First-principles data

Q: What does DFT-LDA give for a 2D sheet of germanium monophosphide (GeP)?
A: The electron affinity is 4.31 eV.

Task: estimate the vdW-DF-C09 result for a 2D sheet of carbon (C) in R-3m, #166 (layer count 4).
Answer: computed band gap 0.00 eV
In experiments on C (graphene, P6/mmm), the band gap is 0.26 eV (monolayer, film, epitaxial graphene on SiC, substrate-induced gap).

Task: estimate the DFT (PBE) result for a (110) slab of caesium chloride (CsCl) in Pm-3m, #221 (t_film = 8.4 Å).
Answer: ionization energy 5.40 eV
Experiment gives CsCl (Pm-3m) an ionisation energy of 7.71 eV (photoelectric threshold).

Task: estimate the vdW-DF result for Ga substituting for Si (4-fold site) in γ-Si3N4 in Fd-3m (1 in 12).
Answer: computed widest gap near the Fermi level 3.585 eV and computed gap between filled and empty levels 0.000 eV
In experiments on undoped Si3N4 (γ, spinel, Fd-3m), the band gap is 5.05 eV.

Task: estimate the DFT-LDA result for a (001) slab of orthorhombic platinum monosilicide in Pnma, #62 (t_film = 12.0 Å) (remark: doubtful: it includes the strain energy of another functional's geometry).
Answer: surface energy 1.82 J/m2

Q: What does DFT (PBEsol) give for Cr substituting for Mn in MnS in Fm-3m (1 in 16) (remark: not the ground state)?
A: The density of states within about 0.4 eV of the Fermi level is 0.583 states/eV per atom, the spin polarisation near the Fermi level is -19.11 %, the net spin moment of the cell is 66.63 μB and the largest spin moment on one atom is 3.822 μB.

Task: estimate the PET-OMat-S (machine-learned potential) result for Be₂YTaSi₂ in P-3m1, #164.
Answer: elastic constant C44 117.8 GPa

Q: What does HSE06@PBE give for a (10-11) slab of lithium zirconium nitride (Li₂ZrN₂) in P-3m1, #164 (t_film = 5.0 Å)?
A: The ionization energy is 3.40 eV.

Task: estimate the PET-OMat-S (machine-learned potential) result for TaNb3P4 in C2.
Answer: bulk modulus 189 GPa

Q: What does PBE+D3(BJ) give for a 2D sheet of Pd₅AlI₂ in I4/mmm, #139 (layer count 2)?
A: The mean distance to the nearest neighbour is 2.696 Å, the height between the outermost atoms is 17.00 Å and the mean spacing of the layers is 9.673 Å.

Task: estimate the MACE-MPA-0+D3(BJ) (machine-learned potential) result for Cl substituting for Se (3-fold site) in BiSbSeTe2 in Cm (1 in 6).
Answer: substitution energy -0.67 eV

Task: estimate the DFT (PBEsol) result for a (110) slab of CsCl-type IrAl (t_film = 10.6 Å).
Answer: density of states within about 0.2 eV of the Fermi level 0.358 states/eV per atom

Q: What does PET-OMAD-S+D3(BJ) (machine-learned potential) give for a (001) slab of zinc tantalate (ZnTa₂O₆) in C2, #5 (t_film = 11.7 Å)?
A: The surface energy is 1.68 J/m2.

Task: estimate the DFT (PBE) result for a (100) slab of ThCr2Si2-type ScCo₂Si₂ (t_film = 7.5 Å).
Answer: computed band gap 0.00 eV

Task: estimate the r²SCAN+D3(BJ) result for a neutral O interstitial in zinc-blende CdTe in F-43m (32-atom cell, Cd-rich) (remark: doubtful: it includes the strain energy of another functional's geometry).
Answer: formation energy -0.20 eV

Q: What does DFT (PBE) give for the (11-20) surface of Y3C2I in P-3m1 (7.5 Å film)?
A: The electron affinity is 2.38 eV.